gaseous NHiPr⁻, singlet, anion of: isopropylaminyl radical; ωB97X-D3(BJ); algebraically smallest Hirshfeld charge of an individual CH3 moiety -0.15 e; maximum Hirshfeld partial charge among the CH3 groups -0.13 e; Hirshfeld group charge of CH -0.13 e; Hirshfeld group charge of NH -0.59 e
gaseous dmap, name: 1-dimethylamino-2-propoxyl radical; ωB97X-D3(BJ); algebraically smallest Hirshfeld charge of an individual CH3 moiety 0.02 e; maximum Hirshfeld partial charge among the CH3 groups 0.07 e; Hirshfeld group charge of CH 0.05 e; Hirshfeld partial charge on oxygen -0.19 e; Hirshfeld group charge of CH2 0.11 e; Hirshfeld partial charge on nitrogen -0.14 e
gaseous Hacnac, name: 4-methylamino-3-penten-2-one; ωB97X-D3(BJ); algebraically smallest Hirshfeld charge of an individual CH3 moiety 0.04 e; maximum Hirshfeld partial charge among the CH3 groups 0.11 e; minimum q_Hirshfeld over C atoms not bonded to H 0.07 e; max. Hirshfeld charge per C atom bearing no H 0.12 e; Hirshfeld group charge of NH 0.00 e; Hirshfeld group charge of CH -0.12 e
gaseous Hguan⁺, doublet, cation of: N,N'-diisopropyl-N'',N''-dimethylguanidine; ωB97X-D3(BJ); algebraically smallest Hirshfeld charge of an individual CH3 moiety 0.06 e; maximum Hirshfeld partial charge among the CH3 groups 0.20 e; algebraically smallest Hirshfeld charge of an individual CH moiety 0.09 e; maximum Hirshfeld partial charge among the CH groups 0.10 e; minimum q_Hirshfeld over N atoms not bonded to H -0.07 e; max. Hirshfeld charge per N atom bearing no H -0.05 e
gaseous (SiMe2OMe)2O, name: 1,3-dimethoxytetramethyldisiloxane; ωB97X-D3(BJ); algebraically smallest Hirshfeld charge of an individual CH3 moiety -0.08 e; maximum Hirshfeld partial charge among the CH3 groups 0.12 e; min. signed Hirshfeld charge on one O atom -0.36 e; max. Hirshfeld charge on one O atom -0.28 e; Hirshfeld charge per Si atom 0.49 e
gaseous Et2O⁺, doublet, cation of: diethyl ether; ωB97X-D3(BJ); algebraically smallest Hirshfeld charge of an individual CH3 moiety 0.14 e; maximum Hirshfeld partial charge among the CH3 groups 0.15 e; algebraically smallest Hirshfeld charge of an individual CH2 moiety 0.28 e; maximum Hirshfeld partial charge among the CH2 groups 0.32 e; Hirshfeld partial charge on oxygen 0.11 e; lowest Hirshfeld group spin population ρs(CH3) 0.01
gaseous α-terpinene, name: 1-isopropyl-4-methyl-1,3-cyclohexadiene; ωB97X-D3(BJ); algebraically smallest Hirshfeld charge of an individual CH3 moiety 0.01 e; maximum Hirshfeld partial charge among the CH3 groups 0.03 e; minimum q_Hirshfeld over C atoms not bonded to H -0.02 e; max. Hirshfeld charge per C atom bearing no H -0.01 e; algebraically smallest Hirshfeld charge of an individual CH moiety -0.03 e; maximum Hirshfeld partial charge among the CH groups 0.01 e
gaseous tBuCl⁺, doublet, cation of: tert-butyl chloride; ωB97X-D3(BJ) (remark: the ion is at best metastable); algebraically smallest Hirshfeld charge of an individual CH3 moiety 0.16 e; maximum Hirshfeld partial charge among the CH3 groups 0.27 e; Hirshfeld partial atomic charge on the carbon without a bonded hydrogen neighbour 0.08 e; Hirshfeld partial charge on chlorine 0.34 e; lowest Hirshfeld group spin population ρs(CH3) 0.04; highest Hirshfeld spin population on one CH3 group 0.27
gaseous tBuCHO, name: 2,2-dimethylpropanal; ωB97X-D3(BJ); algebraically smallest Hirshfeld charge of an individual CH3 moiety 0.02 e; maximum Hirshfeld partial charge among the CH3 groups 0.03 e; Hirshfeld partial atomic charge on the carbon without a bonded hydrogen neighbour -0.02 e; Hirshfeld group charge of CH 0.18 e; Hirshfeld partial charge on oxygen -0.24 e
gaseous Hdmap, name: 1-dimethylamino-2-propanol; ωB97X-D3(BJ); algebraically smallest Hirshfeld charge of an individual CH3 moiety 0.02 e; maximum Hirshfeld partial charge among the CH3 groups 0.07 e; Hirshfeld group charge of CH 0.05 e; Hirshfeld group charge of OH -0.12 e; Hirshfeld group charge of CH2 0.05 e; Hirshfeld partial charge on nitrogen -0.14 e
gaseous HNEtMe, name: ethylmethylamine; ωB97X-D3(BJ); algebraically smallest Hirshfeld charge of an individual CH3 moiety 0.01 e; maximum Hirshfeld partial charge among the CH3 groups 0.05 e; Hirshfeld group charge of CH2 0.04 e; Hirshfeld group charge of NH -0.10 e
gaseous tBuF⁺, doublet, cation of: tert-butyl fluoride; ωB97X-D3(BJ); algebraically smallest Hirshfeld charge of an individual CH3 moiety 0.21 e; maximum Hirshfeld partial charge among the CH3 groups 0.37 e; Hirshfeld partial atomic charge on the carbon without a bonded hydrogen neighbour 0.20 e; Hirshfeld partial charge on fluorine 0.02 e; lowest Hirshfeld group spin population ρs(CH3) 0.09; highest Hirshfeld spin population on one CH3 group 0.50